First-principles data

Within WC, ordered BaMgAl0.75Ga0.25 (I4mm, tetragonal) (remark: doubtful: it includes the strain energy of another functional's geometry) is found to have a BaMgGa–BaMgAl mixing energy (P4/nmm endmembers as reference) of 1.13 meV/atom.